According to PBE0, the v_{O}-v_{Al} associate in rhombohedral LAO (space group R-3c, #167) (remark: the host may rearrange around v_Al–v_O(+1); the host may rearrange around v_Al(-1)) has a pair binding energy for v_{Al}⁻ + v_{O}²⁺ ⇌ (v_{Al}–v_{O})⁺ (positive means attraction) of 1.86 eV.
According to DFT-HSE06, Sb_{Sn} in tetragonal Cu4CdZnSn2S8 (space group P-42m, #111) (1d position, fractional coordinates 0.5, 0.5, 0) has a (+/0) level relative to the valence band maximum of 0.67 eV, a (+/0) level's depth below the conduction band minimum of 0.47 eV, a (0/−) level relative to the valence band maximum of 1.07 eV and a (0/−) level's depth below the conduction band minimum of 0.07 eV.
At the r²SCAN with HSE06 band edges level, O on F's site in Al2GeO4F2 (space group Pnma) (remark: further charges may be stable) shows a PL FWHM (300 K, electron capture, initial charge 0) of 0.82 eV.
At the DFT-r2SCAN level, Ir/Te site exchange in trigonal PdIrTeO6 (space group P-31c, #163) (charge: 0) shows a formation energy of a close antisite pair of 0.75 eV.
According to DFT-r2SCAN, the (112) surface of NiPt (space group I41/amd) (ending in NiPt over NiPt) has a surface energy per unit area of 1.7 J/m².
At the r²SCAN with HSE06 band edges level, Sm_{Zn} in monoclinic ZnWO4 (zinc tungstate) (space group P2/c, #13) (at the allowed chemical potentials that minimize its formation energy) (remark: further charges may be stable) shows a formation energy at the VBM for charge state +1 of -2.53 eV and a formation energy at the VBM for charge state 0 of 1.38 eV.
According to r²SCAN with HSE06 band edges, Si_{Al} in monoclinic ScAl3N4 (space group Cm, #8) (Wyckoff site 2a, (x, y, z) = (0.49, 0, 0.49), atomic chemical potentials minimizing the defect formation energy) (remark: further charges may be stable) has a midgap formation energy of -0.65 eV.
At the r²SCAN with HSE06 band edges level, P_{S} in monoclinic In6S7 (hexaindium heptasulfide) (space group P2_1/m, #11) (2e (0.24, 0.25, 0.23), under optimal growth conditions for forming this defect) (remark: further charges may be stable) shows a midgap formation energy of 0.59 eV.
At the DFT-HSE06 level, monoclinic HgCd2Te3(010) (space group Cc, #9) (terminated by HgCdTe2 over Cd2Te2, from the bulk band edges) shows a VBM depth below vacuum of 5.6 eV.
At the DFT-r2SCAN level, NiAs-type titanium monoantimonide(10-12) (terminated by Sb over 2 Ti) shows a surface energy per unit area of 1.1 J/m².
According to DD-RSH-CAM, O vacancy in Ba2MgMoO6 (space group Fm-3m) (remark: further charges may be stable) has a (2+/+) level relative to the valence band maximum of 3.41 eV and a (2+/+) level's depth below the conduction band minimum of 1.08 eV.
According to DFT-r2SCAN, tetragonal Sc2IrO6(001) (space group P4_2/mnm, #136) (terminated by Sc over 2 O) has a surface energy per unit area of 1.5 J/m².